At the DFT (r2SCAN) level, HfCoGa2 [Cmcm, no. 63] ((100) biaxial strain, ε∥ = +2%, ε⊥ = 0) (remark: doubtful) shows an energy relative to the unstrained cell of 11.91 meV/atom.

At the DFT (r2SCAN) level, Fr2ZnCdAs2 [P-6m2, no. 187] ((0001) biaxial strain, ε = +1.5%) shows an energy relative to the unstrained cell of 4.442 meV/atom and a mean in-plane stress, positive in tension of 1.335 GPa.

At the r²SCAN+D3(BJ) level, C10H6Te2 [P-1] (-3.6% biaxial strain in the (001) plane) shows an energy relative to the unstrained cell of 3.092 meV/atom and a mean in-plane stress, positive in tension of -1.299 GPa.

According to MACE-MPA-0 (machine-learned potential), TaNb3Mo3Al [R3, no. 146] ((11-20) biaxial strain, ε∥ = +1.5%, ε⊥ = 0) has an energy relative to the unstrained cell of 9.187 meV/atom and a mean in-plane stress, positive in tension of 5.505 GPa.

At the DFT-PBEsol level, Ba2NiPtRu2Ge4 [P-4m2, no. 115] ((001) biaxial strain, ε = +2.25%) (remark: doubtful) shows an energy relative to the unstrained cell of 7.106 meV/atom.

At the DFT (LDA) level, TaCo [Pm-3m] (-2% biaxial strain in the (001) plane) (remark: not the ground state; doubtful) shows an energy relative to the unstrained cell of -4.684 meV/atom and a mean in-plane stress, positive in tension of 2.874 GPa.

According to PET-MAD-S 1.6 (machine-learned potential), Mg4La2AuAg [Amm2, no. 38] ((010) biaxial strain, ε∥ = +3.6%, ε⊥ = 0) has an energy relative to the unstrained cell of 20.26 meV/atom and a mean in-plane stress, positive in tension of 3.320 GPa.

According to MACE-MPA-0 (machine-learned potential), PtPd2Al [Fmmm] (-2% uniaxial strain along [100]) has an energy relative to the unstrained cell of 1.409 meV/atom and a uniaxial stress, positive in tension of -1.475 GPa.